Calculated properties

Within HISS, Cs2PbZnF6 (Fm-3m, No. 225) is found to have a theoretical HISS band gap of 6.42 eV and a theoretical HISS minimum direct gap minus fundamental gap of 0.63 eV. Within HISS, Hg3Te2At2 (I213, No. 199) is found to have a theoretical HISS band gap of 2.31 eV and a theoretical HISS minimum direct gap minus fundamental gap of 0.07 eV. Within HISS, Li2ZnBO2(BO3) (Cmc21) is found to have a theoretical HISS band gap of 6.08 eV and a theoretical HISS minimum direct gap minus fundamental gap of 0.18 eV. SrCaSn (Pnma, No. 62) was studied in HISS, where its theoretical HISS band gap equals 0.77 eV and its theoretical HISS minimum direct gap minus fundamental gap equals 0.00 eV. Cu3BeI5 (P1) was studied in HISS, where its theoretical HISS band gap equals 3.87 eV and its theoretical HISS minimum direct gap minus fundamental gap equals 0.00 eV. Cs2LiLaSb2 (P-4m2, No. 115) was studied in HISS, where its theoretical HISS band gap equals 2.14 eV and its theoretical HISS minimum direct gap minus fundamental gap equals 0.18 eV. LuAgTe2 (P-421m, No. 113) was studied in HISS, where its theoretical HISS band gap equals 1.66 eV and its theoretical HISS minimum direct gap minus fundamental gap equals 0.03 eV. Within HISS, CsHgCl3 (I4/mcm, No. 140) is found to have a theoretical HISS band gap of 1.78 eV and a theoretical HISS minimum direct gap minus fundamental gap of 0.15 eV.